Simulation summary

With DD-RSH-CAM, we obtain for MgBeSe2 [I-42d] a calculated band gap of 4.20 eV.
With HSE12s, we obtain for PdNi3Si4 [Amm2] (-2% biaxial strain in the (100) plane) a calculated band gap of 0.00 eV.
With optB88-vdW, we obtain for SOCl2 [P21/m] (remark: doubtful: it relaxed to a cell whose proportions differ from the given one's by over 8%) a calculated band gap of 2.41 eV.
Calculations on the yttrium scandium indium nitride YScIn2N4 [R-3m, No. 166] (at 5 GPa) with HSE06 hybrid DFT yield a calculated band gap of 3.14 eV.
Calculations on the cadmium thorium sulfide Cd2ThS4 [Cmmm, No. 65] with DD-RSH-CAM+SOC yield a calculated band gap of 1.45 eV.
Calculations on KRbO2 [Imm2] with WC yield a calculated band gap of 2.02 eV.
Calculations on the titanium rhenium tin sulfide TiReSn2S8 [C2/m, No. 12] (on the lattice of ZrReSn2S8) with HSEsol+SOC yield a calculated band gap of 0.00 eV.
Calculations on intermetallic TiRuAl2 [F-43m, No. 216] (+2.4% biaxial strain in the (001) plane) with HSE06 hybrid DFT yield a calculated band gap of 0.99 eV.